Computed values

PBE+D3(BJ) predicts that MgIn2Se4 (space group R-3m) has a m<sub>h</sub>* (harmonic average over directions) of 1.382 m0. mBJ predicts that SnGeSi<sub>10</sub> (space group Pm, monoclinic) has a m<sub>h</sub>* (harmonic average over directions) of 0.300 m0. LAK gives WTeMo<sub>2</sub>O<sub>12</sub> (space group Cm, monoclinic) (remark: doubtful) a m<sub>h</sub>* (harmonic average over directions) of 1.576 m0. DFT (r2SCAN) predicts that Ag<sub>2</sub>SbPS<sub>6</sub> (space group Cm, monoclinic) has a m<sub>h</sub>* (harmonic average over directions) of 1.761 m0. DFT-PBE gives Bi<sub>4</sub>Sb<sub>2</sub>STe<sub>8</sub> (space group C2/m, monoclinic) (remark: doubtful: the gap is so narrow that the bands may be inverted) a m<sub>h</sub>* (harmonic average over directions) of 0.137 m0. RPBE+D3 predicts that a sheet of SiS2 (space group P42/nmc) (1 layer) has a m<sub>h</sub>* (harmonic average over directions) of 0.645 m0. DFT-PBEsol gives KNa<sub>2</sub>TaNb<sub>2</sub>O<sub>9</sub> (space group Pm, monoclinic) (remark: doubtful) a m<sub>h</sub>* (harmonic average over directions) of 1.562 m0. DFT-PBE gives ScIn3AlGaN6 (space group Cm) a m<sub>h</sub>* (harmonic average over directions) of 0.420 m0 and an enthalpy of mixing ΔH<sub>mix</sub> from the Cm end members ScIn<sub>3</sub>Al<sub>2</sub>N<sub>6</sub> and ScIn<sub>3</sub>Ga<sub>2</sub>N<sub>6</sub> of 0.091 meV atom⁻¹. DFT (LDA) gives a freestanding sheet of ordered WSe<sub>1.75</sub>S<sub>0.25</sub> (space group R3m, rhombohedral) (1 layer thick) a m<sub>h</sub>* (harmonic average over directions) of 0.459 m0. WC predicts that ScIn<sub>2</sub>AlO<sub>6</sub> (space group R3, rhombohedral) (remark: doubtful) has a m<sub>h</sub>* (harmonic average over directions) of 2.439 m0. r2SCAN+rVV10 predicts that Ge4SSe3 (space group Pm) has a m<sub>h</sub>* (harmonic average over directions) of 1.226 m0. PBE+D3(BJ) gives a sheet of BaSnF4 (space group P4/nmm) (2 layers) a m<sub>h</sub>* (harmonic average over directions) of 1.766 m0. DFT-PBEsol predicts that Cd<sub>3</sub>HgZnTe<sub>5</sub> (space group Cm, monoclinic) has a m<sub>h</sub>* (harmonic average over directions) of 0.092 m0. mBJ gives K<sub>6</sub>BiSbS<sub>8</sub> (space group Cm, monoclinic) a m<sub>h</sub>* (harmonic average over directions) of 2.522 m0. DFT (r2SCAN) gives Al<sub>2</sub>TaNbO<sub>8</sub> (space group Cm, monoclinic) (remark: doubtful) a m<sub>h</sub>* (harmonic average over directions) of 1.291 m0. DFT-PBEsol predicts that ordered Cs<sub>0.25</sub>K<sub>0.75</sub>F (space group Pm-3m, cubic) (remark: doubtful) has a m<sub>h</sub>* (harmonic average over directions) of 1.298 m0.